{"formula": "CaSe4Y2", "sg": "P2/m", "case": "I-on-Se substitution (I_Se) (5-fold site), 1 in 16", "xc": "r2SCAN+rVV10", "remark": "doubtful: it includes the strain energy of another functional's geometry", "ΔE_sub [eV]": 1.26}
{"formula": "Pt3Si2Sr", "sg": "P63/mmc", "case": "neutral O interstitial defect (O_i), 36-atom cell", "xc": "AM05", "remark": "doubtful", "DOS near EF (about ±0.4 eV) [states/eV per atom]": 0.424}
{"formula": "Cr3N4Nb4W", "sg": "Amm2", "xc": "SCAN", "DOS near EF (about ±0.4 eV) [states/eV per atom]": 0.348}
{"formula": "MgScNiCu", "sg": "F-43m", "xc": "r2SCAN", "ΔHf [eV atom⁻¹]": -0.25}